{"formula": "bare (11̄02) surface of α-Al₂O₃", "case": "etch step *Al + *OH + HCl(g) → *Al-Cl + H2O(g) (HCl turning OH into H2O; once the site has reacted with 1 HCl), 1.22 nm² cell", "xc": "rev-vdW-DF2//r2SCAN+rVV10", "remark": "not checked against measurements", "reactant adsorption energy (negative if bound) [eV]": -0.54, "ΔE_rxn with reactants and products at infinite separation [eV]": 0.92, "reaction energy from separated reactants to adsorbed products [eV]": -0.32}
{"formula": "OH-terminated α-cristobalite SiO₂(101), 4.9 single SiOH/nm²", "case": "reaction O-SiHCl2* + OH → O-SiHCl(OH)* + Cl (ligand's substitution by a radical; following O-H* + SiHCl3 → O-SiHCl2* + HCl; the grafted Si is bonded to one O of the surface), 1.63 nm² cell", "xc": "ωB97M-V//r2SCAN+rVV10 with a CCSD(T) cluster correction", "remark": "not checked against measurements; an electron probably moves on adsorption; the surface has already gained unpaired spins", "adsorption energy before reaction (negative if bound) [eV]": -0.90}
{"formula": "clean RuAl(110)", "case": "etch step CH3Cl(g) → CH3 (on 1 Al and 2 Ru) + Cl (on 2 Ru) (CH3Cl breaking its C-Cl bond), 1.00 nm² cell", "xc": "RPBE//r2SCAN+rVV10", "remark": "not checked against measurements; its electronic state is in doubt; r2SCAN+rVV10's magnetism here may be an artefact", "adsorption energy before reaction (negative if bound) [eV]": -0.08, "energy change from the separated reactants to the product [eV]": -1.20}
{"formula": "(110)-oriented silicon in which every top surface atom carries one F atom", "case": "etch step F2(g) → F (on a further Si) + F (on the site's neighbour Si), with the surface's Si-Si parted (the first reaction of F2 near the Si-Si chain bond of (*Si)(*SiF)2SiF), 1.25 nm² cell", "xc": "rev-vdW-DF2//r2SCAN+rVV10", "remark": "not checked against measurements", "reactant adsorption energy (negative if bound) [eV]": -0.10, "E_rxn (product minus isolated reactants) [eV]": -6.48}
{"formula": "a-Si₃N₄ with coverages of 4.3 nm⁻² for F and 4.3 nm⁻² for NH", "case": "etch step (*N)3SiF + Cl(g) → (*N)2SiClF + *N• (Cl• breaking the Si-N back bond, from the Si side), at a site with one Si that starts bonded to F at 1.58, N at 1.73, N at 1.77 and N at 1.80 Å, whose 1.80 Å bond breaks, 1.16 nm² cell", "xc": "r2SCAN+rVV10", "remark": "not checked against measurements; one patch of a glass that a learned potential made; one site of one small amorphous model; the surface is metastable, as it has a lower form; without the halogen atom's spin-orbit coupling", "reactant adsorption energy (negative if bound) [eV]": -0.55}
{"formula": "H-terminated diamond(111) with one H per top C atom", "case": "etch step (*C)3CH + I(g) → (*C)3C• + HI(g) (I• taking H), 0.88 nm² cell", "xc": "rev-vdW-DF2//r2SCAN+rVV10", "remark": "not checked against measurements; the gas has taken charge in one state, which semilocal DFT tends to put too low; without the halogen atom's spin-orbit coupling", "adsorption energy before reaction (negative if bound) [eV]": -0.81}
{"formula": "Ge(001)-(2×1)-H surface", "case": "reaction GaCH3(g) + H* → GaH(CH3)* (insertion in a surface bond) at a surface Ge atom, 2.56 nm² cell", "xc": "RPBE//r2SCAN+rVV10", "remark": "not checked against measurements", "adsorption energy before reaction (negative if bound) [eV]": -0.01, "energy change on going from the separated reactants to the product [eV]": -0.82}
{"formula": "(1̄11) surface of monoclinic HfO₂, hydroxylated with 2.3 terminal and 2.3 bridging OH per nm²", "case": "reaction O-H* + SiH2Me2 → O-SiHMe2* + H2 (first ligand exchange), 1.31 nm² cell", "xc": "RPBE//r2SCAN+rVV10", "remark": "not checked against measurements", "reactant adsorption energy (negative if bound) [eV]": 0.21, "reaction energy from separated reactants to separated products at the most favorable site found [eV]": -0.65}
{"formula": "OH-covered wurtzite ZnO(0001) with 5.6 bridging OH groups per nm²", "case": "reaction O-H* + In(acac)3 → O-In(acac)2* + Hacac (first ligand exchange), 1.08 nm² cell", "xc": "r2SCAN+rVV10", "remark": "not checked against measurements; a bond of the adsorbed molecule has already changed; the polar slab has an unscreened field", "adsorption energy before reaction (negative if bound) [eV]": -2.82}
{"formula": "HfF4(100)", "case": "ligand transfer F* + HCOOH → HCOO* + HF, which hands HCOO to a top Hf atom (originally bonded to 6 F), 1.52 nm² cell", "xc": "RPBE//r2SCAN+rVV10", "remark": "not checked against measurements", "adsorption energy before reaction (negative if bound) [eV]": -0.66, "reaction energy from the separated reactants to the adsorbed products, before desorption [eV]": 0.29, "overall reaction energy for the lowest-energy surface structure found, separated reactants to separated products [eV]": 0.35}
{"formula": "Cl-covered Ge(001)-2×1", "case": "reaction SiH2Cl2(g) + Cl* → H* + SiHCl3(g) (exchange with a surface group; the two bonds swap partners) at a surface Sn atom next to Ge, 2.56 nm² cell", "xc": "HSE06-D3(BJ)//r2SCAN+rVV10", "remark": "not checked against measurements", "adsorption energy before reaction (negative if bound) [eV]": -0.34, "energy of the separated products relative to the separated reactants [eV]": -0.11, "reaction energy from separated reactants to adsorbed products, before desorption [eV]": -0.53, "ΔE_des of the gaseous product [eV]": 0.42}
{"formula": "(0001̄) face of 4H-SiC with one hydrogen atom bonded to every surface carbon atom", "case": "etch step (*Si)3CH + H2O(g) → (*Si)2CH2 + *Si(OH) (H2O breaking the C-Si back bond), 0.98 nm² cell", "xc": "RPBE//r2SCAN+rVV10", "remark": "not checked against measurements; on the hexagonally stacked one of this polytype's two terraces", "reactant adsorption energy (negative if bound) [eV]": 0.06}
{"formula": "a-Ta₂O₅ surface, OH coverage 4.7 nm⁻²", "case": "etch step *Ta + *OH + HCl(g) → *Ta-Cl + H2O(g) (HCl turning OH into H2O), 1.27 nm² cell", "xc": "r2SCAN+rVV10", "remark": "not checked against measurements; one patch of a glass that a learned potential made; the surface is metastable, as it has a lower form", "adsorption energy before reaction (negative if bound) [eV]": -0.48, "ΔE (separated reactants → separated products) [eV]": 0.75, "reaction energy from the separated reactants to the separated products, at the best site found [eV]": -0.45, "reaction energy from the separated reactants to the adsorbed products, before desorption [eV]": -0.60}
{"formula": "hydroxylated β-Ga₂O₃(010) surface (5.8 terminal OH nm⁻², 5.8 bridging OH nm⁻²)", "case": "reaction O-H* + GaMe2Cl → O-GaMeCl* + CH4 (first ligand exchange), 1.37 nm² cell", "xc": "ωB97M-V//r2SCAN+rVV10", "remark": "not checked against measurements", "adsorption energy before reaction (negative if bound) [eV]": -1.62, "energy of the separated products relative to the separated reactants [eV]": -1.48, "reaction energy at the most stable site found, from separated reactants to separated products [eV]": -2.41, "reaction energy from separated reactants to adsorbed products, before desorption [eV]": -1.62, "ΔE_des of the gaseous product [eV]": 0.13}
{"formula": "GaN(0001) with three quarters of the topmost Ga atoms bearing OH and the remaining quarter bearing H₂O", "case": "reaction O-H* + TiCl4 → O-TiCl3* + HCl (first ligand exchange), 1.05 nm² cell", "xc": "ωB97M-V//r2SCAN+rVV10", "remark": "not checked against measurements; other bonds change too; the polar slab has an unscreened field", "adsorption energy before reaction (negative if bound) [eV]": -1.44, "energy of the separated products relative to the separated reactants [eV]": -1.15, "reaction energy from separated reactants to adsorbed products, before desorption [eV]": -1.66, "ΔE_des of the gaseous product [eV]": 0.51}
{"formula": "LiF(100)", "case": "ligand transfer F* + CF3COOH → CF3COO* + HF, which hands CF3COO to a top Li atom (originally bonded to 5 F), 1.18 nm² cell", "xc": "RPBE//r2SCAN+rVV10", "remark": "not checked against measurements", "adsorption energy before reaction (negative if bound) [eV]": -0.21}